DFT results

Fe substituting for Si in β-silicon carbide (3C polytype, charge +2, spin 1, about Td symmetry, nucleus: Si with 4 C at 1.88 to 1.89 Å, 4.37 Å from the atom with the most spin, mean of 6 alike) was studied in PBEsol on HSE06 geometries (remark: may be spin-contaminated; the isotropic part lacks core polarization), where its A_iso(²⁹Si) equals -0.22 MHz and its anisotropic HF interaction constant b for ²⁹Si (defined by A∥ = a + 2b) equals -0.18 MHz.